First-principles data

1. AgCr4O14Tl3 (space group No. 15): DFT-r2SCAN E above hull 0.0 meV per atom, cohesive energy Ec 4.43 eV atom⁻¹, crystallographic density Dx 5.52 g/cm³, DFT+SOC formation energy -1.546 eV atom⁻¹
2. Fr2Li2O4Si (space group No. 2): DFT-r2SCAN E above hull 0.0 meV per atom, crystallographic density Dx 6.03 g/cm³, DFT+SOC formation energy -2.320 eV atom⁻¹
3. AlK3P2 (space group No. 2): r2SCAN+rVV10 E above hull 0.0 meV per atom, cohesive energy Ec 2.90 eV atom⁻¹, crystallographic density Dx 1.98 g/cm³
4. Cd2NpO8Rh (space group No. 65): DFT-r2SCAN E above hull 121 meV per atom, cohesive energy Ec 4.46 eV atom⁻¹, crystallographic density Dx 7.25 g/cm³, DFT+SOC formation energy -1.604 eV atom⁻¹